AlGaP2 [P-4m2] / PBEsol+D3(BJ) / maximum zone-centre vibrational frequency of the computational cell: 448.1 cm-1 / mixing energy relative to AlP and GaP in the F-43m structure: 2.691 meV per atom